DFT results

crystal	symmetry	theory	result
Ti2BaTeO8	#12	HSE06	calculated VBM–CBM gap 4.94 eV
La3Pt2Ga9	Immm	r²SCAN	nearest-neighbour bond length d(Pt–Ga) 2.56 angstrom; first-neighbor distance r(Ga–Ga) 2.64 angstrom; nearest-neighbour bond length d(La–Ga) 3.13 angstrom
Y2Au3ZnAl4	P-4m2	r²SCAN	abs. cross section per particle volume (small sphere in water, 400–700 nm) 21 μm²/μm³; abs. cross section per particle volume (small sphere in water, 700–1350 nm) 6.2 μm²/μm³
Ni3Sb	#221	r²SCAN	calculated VBM–CBM gap 0.00 eV